| formula | symmetry | case | method | remark | total spin population on the C atoms [electrons] | total spin population on the Si atoms [electrons] |
|---|---|---|---|---|---|---|
| 3C-SiC | F-43m, No. 216 | Si(i) defect, 3C stacking, Q = +1 e, electron spin 1/2, symmetry ≈ Cs | r2SCAN on HSE06 geometries | this charge is never the stable one; the state is in doubt | 0.32 | 0.68 |